First-principles data

[WC] FeMnCdPb in P4mm, at 3 GPa: mean density of states in a window of roughly ±0.2 eV centred on E_F = 0.868 states/eV per atom, average band velocity magnitude at E_F = 2.717 10⁵ m/s, spin polarization around the Fermi energy = -57.82 %, highest spin moment of any atom = 3.466 Bohr magnetons
[r²SCAN] cubic Mn in Im-3m, No. 229: mean density of states in a window of roughly ±0.2 eV centred on E_F = 1.831 states/eV per atom, average band velocity magnitude at E_F = 3.677 10⁵ m/s, arithmetic mean of the Voigt and Reuss shear moduli = 94.31 GPa, VRH Young's modulus = 256.6 GPa, elastic tensor component C11 = 377.1 GPa, elastic tensor component C12 = 270.9 GPa [measured: Mn (I-43m): shear modulus 76.5 GPa; Mn (complex cubic, I-43m): Young's modulus 201 GPa]
[LDA] antiperovskite CdCNi3: mean density of states in a window of roughly ±0.2 eV centred on E_F = 0.796 states/eV per atom
[LDA (VWN)] tetragonal Ga2Pd2Sm in I4/mmm, No. 139, +1% equibiaxial strain in (110): mean density of states in a window of roughly ±0.2 eV centred on E_F = 2.365 states/eV per atom, spin polarization around the Fermi energy = 79.11 %, highest spin moment of any atom = 5.600 Bohr magnetons
[GGA-PBEsol] tetragonal InAgCs2Br6 in P4/mmm, No. 123, keeping the Cs2AgBiBr6 lattice: mean density of states in a window of roughly ±0.2 eV centred on E_F = 0.119 states/eV per atom
[AM05] cubic BiSb in F-43m, No. 216: mean density of states in a window of roughly ±0.2 eV centred on E_F = 0.463 states/eV per atom, structural energy difference relative to the R3m form = 296.2 meV/atom
[LDA] trigonal NbSiC2 in P3m1, No. 156: mean density of states in a window of roughly ±0.2 eV centred on E_F = 0.391 states/eV per atom
[LDA] monoclinic Cu5Ni in C2/m, No. 12, +1% equibiaxial strain in (001): mean density of states in a window of roughly ±0.2 eV centred on E_F = 0.399 states/eV per atom, strain energy per atom = 2.223 meV/atom, average in-plane normal stress (+ tensile, − compressive) = 3.503 GPa
[r²SCAN] orthorhombic ordered Hf0.5Ti0.5N in Pmmn, No. 59, +0.75% equibiaxial strain in (001): mean density of states in a window of roughly ±0.2 eV centred on E_F = 0.366 states/eV per atom
[GGA-PBE] tetragonal SmSbTe in P4/nmm, No. 129, keeping the LaSbTe lattice (remark: doubtful): mean density of states in a window of roughly ±0.2 eV centred on E_F = 2.506 states/eV per atom
[GGA-PBE] monoclinic Ni3CoGeSi3 in Pm, No. 6, +2% (001) biaxial strain, out-of-plane dimension fixed (remark: doubtful: the average over energy may be far from the value at the Fermi level itself, and can even change the other way): mean density of states in a window of roughly ±0.2 eV centred on E_F = 0.302 states/eV per atom
[LDA] rhombohedral CuIr3WTa in R3m, No. 160: mean density of states in a window of roughly ±0.2 eV centred on E_F = 0.858 states/eV per atom
[r²SCAN] hexagonal Ti2Zr in P6/mmm, No. 191: mean density of states in a window of roughly ±0.2 eV centred on E_F = 0.952 states/eV per atom, average band velocity magnitude at E_F = 2.513 10⁵ m/s
[r2SCAN+rVV10] orthorhombic Al4Cu2NiPt in Pmmm, No. 47, -2% equibiaxial strain in (001): mean density of states in a window of roughly ±0.2 eV centred on E_F = 0.240 states/eV per atom
[TPSS] hexagonal Cu4Zr3Si2 in P-62m, No. 189: mean density of states in a window of roughly ±0.2 eV centred on E_F = 0.378 states/eV per atom
[LDA] tetragonal ZnGeSe2 in P4mm, No. 99, keeping the SnGeSe2 lattice: mean density of states in a window of roughly ±0.2 eV centred on E_F = 0.228 states/eV per atom, average band velocity magnitude at E_F = 5.643 10⁵ m/s
[r²SCAN] Li2CaSnO4 in P-3m1 (remark: doubtful): mean density of states in a window of roughly ±0.2 eV centred on E_F = 0.140 states/eV per atom
[GGA-PBE] rhombohedral VWHfC2 in R3m, No. 160: mean density of states in a window of roughly ±0.2 eV centred on E_F = 0.315 states/eV per atom
[GGA-PBE] orthorhombic Sn2Cu3Ni3 in Amm2, No. 38: mean density of states in a window of roughly ±0.2 eV centred on E_F = 0.555 states/eV per atom
[PBEsol+SOC] rock-salt HfN in Fm-3m: mean density of states in a window of roughly ±0.2 eV centred on E_F = 0.298 states/eV per atom, average band velocity magnitude at E_F = 10.86 10⁵ m/s
[LDA] MoIrSi in F-43m: mean density of states in a window of roughly ±0.2 eV centred on E_F = 0.745 states/eV per atom, average band velocity magnitude at E_F = 3.743 10⁵ m/s
[TPSS] tetragonal Al2AgCo in P4/mmm, No. 123, at 6 GPa: mean density of states in a window of roughly ±0.2 eV centred on E_F = 0.278 states/eV per atom, average band velocity magnitude at E_F = 7.549 10⁵ m/s, spin polarization around the Fermi energy = 22.61 %, highest spin moment of any atom = 0.545 Bohr magnetons
[GGA-PBE] rhombohedral Bi2Mo3Zr3 in R32, No. 155, -3% equibiaxial strain in (0001) (remark: doubtful): mean density of states in a window of roughly ±0.2 eV centred on E_F = 0.580 states/eV per atom
[LDA] orthorhombic ZrSi in Cmmm, No. 65: mean density of states in a window of roughly ±0.2 eV centred on E_F = 0.446 states/eV per atom, average band velocity magnitude at E_F = 5.183 10⁵ m/s
[r2SCAN+rVV10] ZrTi4N5 in I4/m, +2.4% uniaxial strain along [100]: mean density of states in a window of roughly ±0.2 eV centred on E_F = 0.438 states/eV per atom
[GGA-PBE] Hf2Ti3N5 in I4/mmm, +3.6% uniaxial strain along [001], other dimensions held: mean density of states in a window of roughly ±0.2 eV centred on E_F = 0.411 states/eV per atom, strain energy per atom = 18.95 meV/atom, longitudinal stress in uniaxial tension (+) or compression (−) = 14.68 GPa
[GGA-PBEsol] orthorhombic CuSe2 in Pnnm, No. 58: mean density of states in a window of roughly ±0.2 eV centred on E_F = 0.483 states/eV per atom
[GGA-PBEsol] orthorhombic W2VN3 in Amm2, No. 38: mean density of states in a window of roughly ±0.2 eV centred on E_F = 0.497 states/eV per atom
[PBE+rVV10L] cubic Zr3SnGe4 in P-43m, No. 215 (remark: doubtful): mean density of states in a window of roughly ±0.2 eV centred on E_F = 0.299 states/eV per atom
[GGA-PBE] hexagonal WAsI in P-6m2, No. 187, at 2 GPa: mean density of states in a window of roughly ±0.2 eV centred on E_F = 0.724 states/eV per atom
[LDA] orthorhombic Al7Ni in Cmmm, No. 65 (remark: doubtful: the k-mesh, or the interpolation on it, may be too coarse): mean density of states in a window of roughly ±0.2 eV centred on E_F = 0.388 states/eV per atom
[GGA-PBE] hexagonal Co3Ti3Ge2Si in P-6, No. 174, -2% equibiaxial strain in (0001): mean density of states in a window of roughly ±0.2 eV centred on E_F = 0.685 states/eV per atom